DFT results

According to RPBE, a single W adatom on one layer of pseudomorphic W on Ru(0001) (remark: not checked against measurements; the added element's arrangement is assumed) has an adatom migration barrier for hopping in the most favourable direction of 0.252 eV. At the ωB97X-D3(BJ) level, the reactant complex of the gas-phase reaction Si(OCH3)3(CH2CH2CH3) + Si(OH)3(Si(OH)3) → Si(OCH3)2(Si(OH)3)(CH2CH2CH3) + Si(OH)3(OCH3) (singlet; second reactant: a molecular model of an oxygen vacancy, which is an Si-Si bond; surface modeled: silica) shows a d(Si–O) for the bond broken by the reaction of 1.65 angstrom, a bond order (Mayer) of the Si–O bond broken on going from reactants to products of 1.11, a Si···Si separation for the bond broken by the reaction of 2.33 angstrom, a Si–Si Mayer bond order (breaking bond) of 0.88, a Si–Si distance (bond formed in the reaction) of 4.19 angstrom and a bond order (Mayer) of the Si-Si bond created by the reaction of 0.00. At the DFT (r2SCAN) level, H interstitial in amorphous In-Zn-O (In:Zn = 1:2) (realization no. 1 of the 156-atom cell, electron chemical potential at the CBM, atomic reference ½H2) (remark: a learned potential made the glass; the activation energy is too high, to judge by measurements) shows a ΔEf(min) + ΔEm(long-range) for charge state +1 of -0.12 eV. At the PBEsol on rescaled r²SCAN geometries level, a B interstitial defect in Pt in Fm-3m (minimum-energy position, CN = 6 (B–Pt), via dissociation of B2H6 into dissolved B and free H2) (remark: the same calculation in r2SCAN missed its lab check on heats of solution; run without spin, though r2SCAN would give the crystal moments) shows a solution energy without ZPE correction of -0.14 eV and a solution energy E_sol with r²SCAN ZPE of -0.46 eV.